First-principles data

Q: What does PBE+D3(BJ) give for AgAlTe₂ [#38] (external pressure of 1 GPa)?
A: The N(E) within ~0.2 eV of EF is 0.241 states/eV per atom and the ⟨vF⟩ is 8.990 10⁵ m/s.

Q: What does DFT (PBEsol) give for PtPd₂Cd [#12] (+2.25% equibiaxial strain in (100))?
A: The N(E) within ~0.2 eV of EF is 0.866 states/eV per atom, the ⟨vF⟩ is 3.198 10⁵ m/s and the mean biaxial stress (tension positive) is 5.589 GPa.

Q: What does DFT-LDA give for B1 NbC?
A: The N(E) within ~0.2 eV of EF is 0.357 states/eV per atom and the ⟨vF⟩ is 8.241 10⁵ m/s.

Q: What does TPSS give for PbSiGe₂ [#25]?
A: The N(E) within ~0.2 eV of EF is 0.068 states/eV per atom.

Task: estimate the rSCAN result for a two-dimensional structure of ordered ReTe₁.₅S₀.₅.
Answer: N(E) within ~0.2 eV of EF 0.223 states/eV per atom

Q: What does DFT (PBE) give for HfTaN₂ [#187]?
A: The N(E) within ~0.2 eV of EF is 0.333 states/eV per atom and the ⟨vF⟩ is 4.797 10⁵ m/s.

Task: estimate the DFT-LDA result for ZrNb₃Al₂C₂ [#156].
Answer: N(E) within ~0.2 eV of EF 0.399 states/eV per atom

Q: What does WC give for Ta₂TiCN₂ [#6]?
A: The N(E) within ~0.2 eV of EF is 0.396 states/eV per atom.

Task: estimate the PBE+D3(BJ) result for NbPI [P3m1].
Answer: N(E) within ~0.2 eV of EF 0.988 states/eV per atom and ⟨vF⟩ 3.015 10⁵ m/s

Q: What does DFT-LDA give for Nb₃Sn [#221] (external pressure of 6 GPa)?
A: The N(E) within ~0.2 eV of EF is 0.991 states/eV per atom and the ⟨vF⟩ is 3.152 10⁵ m/s.

Task: estimate the PBE+D3(BJ) result for Ag₃Sb [#59].
Answer: N(E) within ~0.2 eV of EF 0.214 states/eV per atom

Task: estimate the WC result for Pt.
Answer: N(E) within ~0.2 eV of EF 1.816 states/eV per atom, ⟨vF⟩ 4.212 10⁵ m/s, GH 55.98 GPa, VRH Young's modulus 157.3 GPa, elastic constant C11 326.5 GPa and elastic constant C12 252.4 GPa
In experiments on it, the shear modulus is 60.8 GPa (fcc (A1)), the Young's modulus is 172 GPa (fcc), the C11 is 346.7 GPa (cubic, single crystal) and the C12 is 250.7 GPa (single crystal, 300 K).

Q: What does DFT (PBE) give for RuCu2Al [Fm-3m]?
A: The N(E) within ~0.2 eV of EF is 0.596 states/eV per atom and the ⟨vF⟩ is 3.795 10⁵ m/s.

Task: estimate the DFT-LDA result for CsHgBr₃ [#221] (remark: doubtful).
Answer: N(E) within ~0.2 eV of EF 0.163 states/eV per atom

Task: estimate the WC result for InAgO [P4/mmm] (on the lattice of InNaO).
Answer: N(E) within ~0.2 eV of EF 0.260 states/eV per atom and ⟨vF⟩ 5.524 10⁵ m/s

Task: estimate the r2SCAN+rVV10 result for Al₃Te₂S [#139] (external pressure of 3 GPa).
Answer: N(E) within ~0.2 eV of EF 0.365 states/eV per atom